Crystal  Space group  Theory  Magnitude of the Pd quadrupole coupling constant [MHz]  Highest-frequency Pd NQR line [MHz]
MgPd₆Al₈  R3̄, no. 148  r2SCAN meta-GGA  51.5  15.4